Computed values

We ran HSE06 on r²SCAN geometries on H_i at the 90° Shockley partial in cubic C (Fd-3m) (Burgers vector 1/6⟨112⟩, line along ⟨110⟩, glide plane (111), core structure: glide set, with the double-period reconstruction, one defect per 10.1 Å of line) (remark: the same calculation in r2SCAN missed its lab check in Si) and found that its binding energy to the dislocation (positive if they attract, Fermi level 0.01 eV above the valence band) is 2.32 eV and its binding energy to the dislocation (positive if they attract, Fermi level 4.81 eV above the valence band) is 3.48 eV.
When S_N at a c-type screw threading dislocation in hexagonal AlN (P6_3mc) (b = [0001], u = [0001], lowest-energy core of those found, linear defect density 1/(10.0 Å)) is calculated with HSE06 on r²SCAN geometries (remark: the same calculation in r2SCAN missed its lab check in Si), the binding energy to the dislocation (positive if they attract, charge +1) is 3.11 eV.
We ran r²SCAN on substitutional O on the P site at the In-core undissociated 60° dislocation in cubic InP (F-43m) (Burgers vector 1/2⟨110⟩, line along ⟨110⟩, glide plane (111), core structure: glide set, with a 5/7 ring and a single period, one defect per 16.7 Å of line) (remark: this method missed its lab check in Si) and found that its binding energy to the dislocation (positive if they attract, charge 0) is 1.10 eV.
When substitutional W on the Si site at the C core of the vacancy Frank partial in hexagonal SiC (P6_3mc) (4H polytype, b = 1/4[0001], line direction ⟨11-20⟩, fault plane (0001), lowest-energy core found, one defect every 12.3 Å along the line) is calculated with r²SCAN (remark: this method missed its lab check in Si), the binding energy to the dislocation (positive if they attract, Fermi level at mid-gap, charge 0 at the core and +1 in the bulk) is 2.43 eV, the binding energy to the dislocation (positive if they attract, charge +1) is 2.20 eV and the binding energy to the dislocation (positive if they attract, charge 0) is 2.47 eV.
When Ir on Ta's site at the 1/2⟨111⟩ edge dislocation in Ta (Im-3m) (Burgers vector 1/2⟨111⟩, line along ⟨112⟩, glide plane (110), one defect per 8.0 Å of line) is calculated with PBEsol (remark: the same calculation in r2SCAN missed its lab check), the binding energy to the dislocation (positive if they attract) is 0.17 eV.
When hafnium replacing niobium at the pure edge (1/2)⟨111⟩ dislocation in cubic Nb (Im-3m) (b = 1/2⟨111⟩, line direction ⟨112⟩, slip plane (110), defect spacing of 8.0 Å along the line) is calculated with r²SCAN on PBEsol geometries (remark: this method missed its lab check in other metals), the binding energy to the dislocation (positive if they attract) is 0.45 eV.
We ran r²SCAN on Mn substituting for Si at the 90° Shockley partial in cubic Si (Fd-3m) (Burgers vector 1/6⟨112⟩, line along ⟨110⟩, glide plane (111), core structure: glide set, with the single-period reconstruction, one defect per 15.4 Å of line) (remark: this method missed its lab check) and found that its binding energy to the dislocation (positive if they attract, charge 0) is 1.42 eV and its binding energy to the dislocation (positive if they attract, charge -1) is 1.45 eV.
When C_As at the As core of the 30° Shockley partial dislocation in cubic BAs (F-43m) (Burgers vector 1/6⟨112⟩, line along ⟨110⟩, glide plane (111), core structure: glide set, with its core atoms paired along the line, one defect per 13.5 Å of line) is calculated with HSE06 on r²SCAN geometries (remark: the same calculation in r2SCAN missed its lab check in Si; includes the potential of a charged line, which depends on the cell), the binding energy to the dislocation (positive if they attract, Fermi level 0.12 eV above the valence band) is 0.89 eV and the binding energy to the dislocation (positive if they attract, Fermi level 1.16 eV above the valence band) is 0.89 eV.
We ran dielectric-dependent r²SCAN hybrid on r²SCAN geometries on interstitial hydrogen at the 30° Shockley partial with an gallium core in cubic GaSb (F-43m) (Burgers vector 1/6⟨112⟩, line along ⟨110⟩, glide plane (111), core structure: glide set, with its core atoms paired along the line, one defect per 17.3 Å of line) (remark: the same calculation in r2SCAN missed its lab check in Si; includes the potential of a charged line, which depends on the cell; an electronic state is unsure) and found that its binding energy to the dislocation (positive if they attract, charge +1) is 1.35 eV.
When undissociated screw dislocation with interstitial He at its core, in cubic Ge (Fd-3m) (Burgers vector 1/2⟨110⟩, line along ⟨110⟩, core structure: glide set, reconstructed with a double period, one defect per 16.1 Å of line) is calculated with r²SCAN (remark: this method missed its lab check in Si; the clean core has a lower form, which was corrected for; the clean dislocation would itself be charged), the binding energy to the dislocation (positive if they attract, charge 0) is 0.52 eV.
When Li_i at the As core of the Lomer edge dislocation in cubic GaAs (F-43m) (Burgers vector 1/2⟨110⟩, line along ⟨110⟩, glide plane (001), core structure: 5/7 ring, one defect per 16.0 Å of line) is calculated with r²SCAN (remark: this method missed its lab check in Si; may be much too strong, as the cell's other dislocations add to the shear; only the best place tried, as it's hardly bound or is repelled; the clean dislocation would itself be charged; includes the potential of a charged line, which depends on the cell; the crystal between the cell's cores is strongly sheared), the binding energy to the dislocation (positive if they attract, charge +1) is -0.01 eV.
We ran HSE06 on r²SCAN geometries on Na on Zn's site at the perfect screw dislocation in ZnSe (F-43m) (Burgers vector 1/2⟨110⟩, line along ⟨110⟩, lowest core structure found, one defect per 16.0 Å of line) (remark: the same calculation in r2SCAN missed its lab check in Si; the core shifts or is rebuilt, so it depends on the defects' spacing) and found that its binding energy to the dislocation (positive if they attract, Fermi level 0.13 eV above the valence band) is 2.15 eV and its binding energy to the dislocation (positive if they attract, Fermi level 2.31 eV above the valence band) is 0.97 eV.
We ran r²SCAN on interstitial Ni at the P core of the perfect 60° dislocation in GaP (F-43m) (Burgers vector 1/2⟨110⟩, line along ⟨110⟩, glide plane (111), core structure: glide set, with a 5/7 ring and a single period, one defect per 15.4 Å of line) (remark: this method missed its lab check in Si) and found that its binding energy to the dislocation (positive if they attract, charge 0) is 1.37 eV and its binding energy to the dislocation (positive if they attract, charge +1) is 1.51 eV.